According to GGA-PBEsol, a suspended (111)-oriented film, 1.13 nm in thickness, of Pt [Fm-3m] (slab of 5 atomic layers, ordered H adlayer (7.5 atoms/nm²) on the top surface) has a H height above the topmost atom of the film of 0.89 angstrom and a shortest H–Pt adsorbate–substrate distance of 1.85 angstrom.